[optB88-vdW//rev-vdW-DF2] ring-C6 adsorbed on Si-terminated MnP-type RhSi(011) (axes b < a < c), ring-C6: a ring of bare carbon atoms (remark: the same calculation in rev-vdW-DF2 missed its lab check): energy of formation from CH4(g) and H2(g) = 12.69 eV
[r2SCAN + T-matrix and Boltzmann transport] 3C-SiC, substitutional barium on the silicon site, charge state +2, 4 unpaired electrons, free-carrier scattering neglected, defect concentration 1 × 10²⁰ cm⁻³ (remark: this method missed its lab check on dopants that give free carriers; the defect's scattering is probably a little low; leaves out scattering by the defect's spin or reorientation; may not be converged in the phonon mesh): lattice thermal conductivity κL at 300 K including only the force-constant perturbation of the defect = 221 W m-1 K-1
[r2SCAN with semicore states] amorphous Ga-Zn oxide (Ga:Zn = 5:1), Ga atom (bonded to 5 O at 1.86 to 2.06 Å), defect-free, quenched sample 2 (remark: such values missed their lab check; a learned potential made the glass): ⁷¹Ga C_Q = -18.0 MHz
[ωB97M-V/C-PCM//B3LYP-D4] aqueous reaction Si(OH)3-N(SiH3)2 + H3PO4 + H3O⁺ (Si–N cleavage, silicon nitride cluster model), associative route in 1 M pre-associated etchant with 3 extra explicit solvent waters (remark: this method missed its lab check; ωB97M-V's Si-N barriers are far below those from measured etch rates): Gibbs free energy of activation ΔG‡ at 25 °C for the greatest climb from the reactants or any previously reached minimum = 41.4 kJ mol⁻¹, log10 of the Eyring rate constant per bond (s⁻¹) at 25 °C and 1 M preassociated etchant = 5.5
[HISS] interstitial hydrogen in amorphous indium gallium zinc oxide (In:Ga:Zn = 3:2:1), site average, EF at the conduction-band edge, referenced to ½H2 (remark: a learned potential made the glass; not checked against measurements): E_f (q = +1) = -0.49 eV, formation energy E_f of the -1 charge state (-1 state restricted to the hydride) = 0.85 eV
[PBEsol ΔSCF on r2SCAN+rVV10 geometries] bare Pt(111) slab, Cl atom (in Cl2MoO; bonded to Mo; one of 2 alike) of the adsorbed product of the step MoO2Cl2 → MoOCl2* + O*, surface coverage 0.94 nm⁻² (remark: not checked against measurements; the program warned about the relaxation's electronic state; the product may have lower forms): ΔBE(Cl 2p3/2) vs. Cl bonded to Mo in MoO2Cl2(g) (adsorbate-free surface work function Φ added) = -2.75 eV
[ωB97M-V//ωB97X-D3(BJ)] gas-phase dissociation Hf(iPr)Cl3⁺ → Hf(iPr)Cl2⁺ (rearranged) + Cl (remark: not checked against measurements): dissociation energy at 0 K = 3.44 eV
[r2SCAN+rVV10] hydroxylated (-111) face of monoclinic-phase HfO2 bearing 2.3 terminal and 2.3 bridging OH groups per square nanometer, C atom (in C8H25N4Sn; bonded to 3 H and N; one of 8 alike) of reacted Sn(NMe2)4 (turned into C8H25N4Sn (with H from the slab, on Hf and O)), surface coverage 0.76 nm⁻² (remark: other products may be lower): smallest bond length d(C–H) = 1.09 Å, distance from C to its farthest bonded H neighbor = 1.10 Å, bonded C–N distance = 1.47 Å, vertical distance above the highest heavy atom of the adsorbate-free surface = 1.5 Å
[ωB97M(2)//PBE0-D3(BJ)] gas-phase reaction GaMe2(OiPr) + NH3 → GaMe(NH2)(OiPr) + CH4 (remark: not checked against measurements): enthalpy of reaction at 298 K = -51.9 kJ mol⁻¹
[r2SCAN+rVV10] Mo(110) (clean surface), reaction SiMe3Cl → C3H8ClSi* + H* (by C-H scission; SiMe3Cl = chlorotrimethylsilane), simulation cell cross-section 1.12 nm²: Bader charge on the reacting Mo atom in the transition state = 0.22 e, Bader charge on the reacting C atom in the transition state = -1.04 e, Bader charge on the reacting H atom in the transition state = -0.15 e
[ωB97M-V//r2SCAN+rVV10] OH-covered a-SiO2 with 4.1 OH nm⁻², reaction O-H* + SiCl4 → O-SiCl3* + HCl (first ligand exchange), periodic surface cell, 1.45 nm² (remark: r2SCAN+rVV10 missed its lab check on barriers; one patch of a glass that a learned potential made): activation energy from the adsorbed state = 1.20 eV, ΔE‡ measured from the infinitely separated reactants = 0.55 eV, energy barrier of the reverse surface reaction, from adsorbed products = 1.24 eV, overall kinetic barrier for reaction and desorption (largest cumulative climb between any state and a later one) = 1.20 eV
[PBE0-D3(BJ)//ωB97X-D3(BJ)] the gas-phase dissociation Hf(NMe2)2(OMe) → Hf(NMe2)(OMe) + NMe2 (remark: not checked against measurements): energy required to break the bond at T = 0 K = 3.76 eV
[DFT-PBEsol] fcc Cu: cell length a = 3.5636 Å; vs experiment: a = 3.62 Å (293 K)
[ωB97M-V/C-PCM//B3LYP-D4 with no outer waters] reaction of [RuF2(H2O)4]⁺ with F⁻ in water to give dissolved [RuF3(H2O)3] and H2O (remark: the same calculation in ωB97M-V/SMD missed its lab check): log stability constant (log₁₀ K) at 25 °C = 16.3
[B2GP-PLYP-D3(BJ)//ωB97X-D3(BJ)] gas-phase dissociative electron attachment e⁻ + ZnMe(SiH3) → Zn(SiH3)⁻ + CH3 (remark: not checked against measurements): thermodynamic threshold energy at 0 K = 1.73 eV
[PBEsol ΔSCF on r2SCAN geometries] Ru(0001)/amorphous HfO2/Ru(0001) stack, O atom (bonded to 3 Hf at 2.04 to 2.23 Å; 5.2 Å into the amorphous HfO2 from the electrode's outer plane) in a stack (remark: atoms' shifts narrowly missed their lab check; one small model of the interface; the stack has a lower, rebuilt form; the shift's zero is unsure by a few tenths of an eV): O 1s CLS vs. mean BE in a-HfO2 at 3–5.5 Å from the metal = -0.29 eV, O 1s ΔBE (initial state only, vs. the a-HfO2 average taken 3–5.5 Å from the metal) = -0.32 eV, final-state (relaxation) component of the O 1s chemical shift referenced to the mean peak position in amorphous HfO2 at 3 to 5.5 Å from the metal = 0.03 eV
[scalar-relativistic r2SCAN] isolated system of one neutral sulfur atom and one neutral tellurium atom, minimum-energy electronic state among those found: energy of the highest occupied orbital at an internuclear distance of 0.7 Å = -3.62 eV, energy of the highest occupied orbital at an internuclear distance of 0.8 Å = -3.63 eV, energy of the highest occupied orbital at an internuclear distance of 0.9 Å = -3.65 eV, energy of the highest occupied orbital at an internuclear distance of 1 Å = -3.72 eV, energy of the highest occupied orbital at an internuclear distance of 1.1 Å = -3.80 eV, energy of the highest occupied orbital at an internuclear distance of 1.2 Å = -3.89 eV
[PBE0-D3(BJ)] gas-phase reaction BH3(PH3) → BH3 + PH3: interatomic distance from boron to the phosphorus atom of the leaving ligand in the reactant = 1.911 Å, total Wiberg-Mayer bond order to the leaving ligand = 0.98, relaxed bond force constant k_relaxed for the bond that dissociates = 179 N/m, atoms-in-molecules (AIM) charge on the leaving ligand in the reactant = 0.08 e, non-ZPE-corrected dissociation energy to fragments in their unrelaxed geometries = 183 kJ mol⁻¹
[LAK on r2SCAN geometries] amorphous mixed oxide of indium, gallium and zinc in the atomic proportions 10:1:1, In atom (bonded to 6 O; 3.71 Å from the defect) at an O vacancy (charge +2; the missing O was bonded to 4 In; nearest metals In at 2.3 Å, In at 2.4 Å, In at 2.4 Å, In at 2.8 Å and In at 3.4 Å) (remark: such values missed their lab check, which had only other elements; a learned potential made the glass): C_Q (e²qQ/h) of ¹¹⁵In = -247 MHz
[r2SCAN+rVV10] amorphous Al2O3 with 7.2 OH per nm², reaction [C2H5O]* + Mo(cht)(CO)3 → [C2H5O]Mo(cht)(CO)2* + CO (Mo(cht)(CO)3 = tricarbonyl(cycloheptatriene)molybdenum) at a full inhibitor layer of ethanol (bound by EtOH + OH* → C2H5O* + H2O; 5.4 per nm²), 1.11 nm² cell (remark: a spectator ligand has slipped on or left its metal; an unconfirmed saddle; one patch of a glass that a learned potential made; the slab has a lower form): reacting Mo-O distance at the transition state = 2.24 Å, reacting Mo-C distance at the transition state = 2.96 Å
[dielectric-dependent range-separated hybrid r2SCAN] Co interstitial within a freestanding 1T-PtSe2 monolayer: favored charge state with the Fermi energy at the gap centre = 0.00 e, highest accessible stable charge state q = 1 e, lowest accessible stable charge state q = -1 e
[transition-state theory on HSE06-D3(BJ)//r2SCAN+rVV10] amorphous Si3N4 with 4.3 NH2 and 4.3 NH per nm², reaction N-H* + Ru(acac)3 → N-Ru(acac)2* + Hacac (Ru(acac)3 = tris(acetylacetonato)ruthenium) at a full inhibitor layer of acetic acid (bound by AcOH + NH2* → C2H3O2* + NH3; 4.3 per nm²), less one molecule per cell,, 1.16 nm² cell, gas at 10 Pa (remark: not checked against measurements; from a constrained structure, not a true saddle; its edge-sharing tetrahedra may be unusually reactive; one patch of a glass that a learned potential made; the slab has a lower form; with estimated vibrations): Ea(from adsorbed state, 250 °C) in the Arrhenius rate law = 2.84 eV, log10 k_fwd (k_fwd in s⁻¹, adsorbed reactant) at 250 °C = -15.7, log10 of the reactive sticking coefficient at 250 °C = -24.3
[r2SCAN + defect scattering theory] Zr3Al in Pm-3m, #221, chlorine in an interstitial position (remark: not checked against measurements): Δρ0/c in the dilute limit = 35.1 μΩ cm per at.%
[rev-vdW-DF2] free-standing 2H-WSe2 monolayer with an adsorbed F atom (remark: not checked against measurements): binding energy of the free neutral atom to the sheet (positive if bound) = 1.92 eV